glassy In2O3, O atom (bonded to 4 In at 2.12 to 2.23 Å) (the higher in coupling of 2 such), defect-free, quenched sample 7; r²SCAN (remark: such values missed their lab check; a learned potential made the glass); ¹⁷O NMR quadrupolar coupling parameter C_Q 2.22 MHz; asymmetry parameter of the nuclear quadrupole interaction 0.62
a-InGaZnO4 (cooling rate 3 K/ps), O atom (bonded to 1 In, 1 Ga and 2 Zn; 3.28 Å from the defect) at an O vacancy (charge 0; the missing O was bonded to 2 In and 1 Ga; nearest metals In at 1.4 Å, In at 2.3 Å, Ga at 2.4 Å, In at 3.1 Å and Zn at 3.2 Å); HSE06 on r2SCAN geometries (remark: such values missed their lab check; a learned potential made the glass); ¹⁷O NMR quadrupolar coupling parameter C_Q -2.20 MHz
amorphous InZnO_x (In/Zn = 2/1), O atom (bonded to 2 In and 1 Zn; to 3 In and 1 Zn without the defect; 3.92 Å from the defect) at interstitial H (charge +1; as a hydroxyl; nearest metals Zn at 2.3 Å, Zn at 2.4 Å, In at 2.7 Å, Zn at 2.9 Å and In at 2.9 Å); LAK on r2SCAN geometries (remark: such values missed their lab check; a learned potential made the glass); ¹⁷O NMR quadrupolar coupling parameter C_Q 2.40 MHz
amorphous In-Ga-Zn-O (In:Ga:Zn = 1:1:4), O atom (bonded to 1 In and 3 Zn; 2.67 Å from the defect) (the lower in coupling of 2 such) at an O vacancy with one H 4.2 Å away (charge -1; as H on metal; the missing O was bonded to 4 Zn; the metals nearest to the vacant site are Zn at 1.5 Å, Zn at 1.7 Å, In at 2.1 Å, Zn at 2.7 Å and Zn at 3.3 Å); r²SCAN (remark: such values missed their lab check; a learned potential made the glass; it may ionize in a larger cell; metals trap two of the electrons, and in HSE06 such forms are almost never as stable as charge +1); ¹⁷O NMR quadrupolar coupling parameter C_Q 1.59 MHz; asymmetry parameter of the nuclear quadrupole interaction 0.74
amorphous In-Ga-Zn oxide (In:Ga:Zn = 2:1:3), O atom (bonded to 1 Ga and 2 Zn; 3.86 Å from the defect) at interstitial H (charge -1; as H on metal; nearest metals Ga at 1.6 Å, In at 1.9 Å, Zn at 2.7 Å, Zn at 3.0 Å and Ga at 3.2 Å); r²SCAN (remark: such values missed their lab check; a learned potential made the glass; usually not the lowest form at this charge); ¹⁷O NMR quadrupolar coupling parameter C_Q 3.55 MHz; asymmetry parameter of the nuclear quadrupole interaction 0.37
amorphous InZnO_x (In/Zn = 1/2), O atom (bonded to 5 Zn; 3.06 Å from the defect) at interstitial H (charge -1; as H on metal; nearest metals Zn at 1.7 Å, Zn at 1.7 Å, Zn at 2.6 Å, Zn at 2.7 Å and Zn at 2.9 Å); LAK on r2SCAN geometries (remark: such values missed their lab check; a learned potential made the glass; usually not the lowest form at this charge; includes a lasting rearrangement of the glass); ¹⁷O NMR quadrupolar coupling parameter C_Q 1.87 MHz
amorphous InGaO_x (In/Ga = 3/1), O atom (bonded to 2 In and 1 Ga; 3.75 Å from the defect) at an O vacancy (charge +2; the missing O was bonded to 3 In and 1 Ga; nearest metals In at 1.9 Å, In at 2.2 Å, Ga at 2.4 Å, In at 2.6 Å and In at 3.3 Å); HSE06 on r2SCAN geometries (remark: such values missed their lab check; a learned potential made the glass); ¹⁷O NMR quadrupolar coupling parameter C_Q 4.72 MHz
amorphous In-Ga-Zn-O (In:Ga:Zn = 3:1:1), O atom (bonded to 3 In; 3.86 Å from the defect) at interstitial H (charge +1; as a hydroxyl; nearest metals In at 2.5 Å, Ga at 2.6 Å, In at 2.7 Å, In at 2.7 Å and In at 2.7 Å); r²SCAN (remark: such values missed their lab check; a learned potential made the glass); ¹⁷O NMR quadrupolar coupling parameter C_Q 5.35 MHz; asymmetry parameter of the nuclear quadrupole interaction 0.36
amorphous InZnO_x (In/Zn = 5/1), O atom (bonded to 2 In and 1 Zn at 2.00 to 2.10 Å), defect-free, quenched sample 4; HSE06 on r2SCAN geometries (remark: such values missed their lab check; a learned potential made the glass); ¹⁷O NMR quadrupolar coupling parameter C_Q 3.54 MHz
amorphous In-Ga-Zn oxide (In:Ga:Zn = 3:2:1), O atom (bonded to 2 In, 1 Ga and 1 Zn; 3.53 Å from the defect) at an O vacancy with one H 6.8 Å away (charge +1; as H on metal; the missing O was bonded to 2 In, 1 Ga and 1 Zn; the metals nearest to the vacant site are Zn at 1.9 Å, In at 1.9 Å, Ga at 2.3 Å, In at 2.5 Å and In at 3.4 Å); r²SCAN (remark: such values missed their lab check; a learned potential made the glass; includes a lasting rearrangement of the glass); ¹⁷O NMR quadrupolar coupling parameter C_Q 2.10 MHz; asymmetry parameter of the nuclear quadrupole interaction 0.72
amorphous GaZnO_x (Ga/Zn = 1/2), O atom (bonded to 1 Ga and 3 Zn; 2.62 Å from the defect) at interstitial H (charge -1; as H on metal; nearest metals Zn at 1.6 Å, Zn at 2.0 Å, Zn at 2.7 Å, Zn at 2.9 Å and Zn at 3.0 Å); r²SCAN (remark: such values missed their lab check; a learned potential made the glass; usually not the lowest form at this charge; includes a lasting rearrangement of the glass); ¹⁷O NMR quadrupolar coupling parameter C_Q -2.43 MHz; asymmetry parameter of the nuclear quadrupole interaction 0.88
amorphous Ga2O3, O atom (bonded to 3 Ga at 1.86 to 1.93 Å) (the 3rd highest in coupling of 3 such), defect-free, quenched sample 5; HSE06 on r2SCAN geometries (remark: such values missed their lab check; a learned potential made the glass); ¹⁷O NMR quadrupolar coupling parameter C_Q 4.84 MHz